| crystal | symmetry | theory | density [g/cm3] | energy relative to competing phases [meV/atom] | cohesion energy [eV atom⁻¹] | total DOS at the Fermi energy [per eV per atom] |
|---|---|---|---|---|---|---|
| Hf2Sn | I4/mcm | r2SCAN | 11.92 | 50 | 5.66 | 0.36 |